interstitial O near the Si(001)/Si4O5N2 interface, amorphous Si4O5N2 layer, 0.1 Å away from interface 1, bonded to 2 silicon atom(s) when the charge is 0 and 2 when it is -2
functional: HSE06
remark: one site in one model; one charge is only metastable; its rebonding leaves an atom further out short of a bond; this method missed its lab check
0/-2 CTL referenced to the VBM of amorphous Si4O5N2: 4.80 eV
depth of the (0/-2) defect level below the conduction band edge of amorphous Si4O5N2: 1.20 eV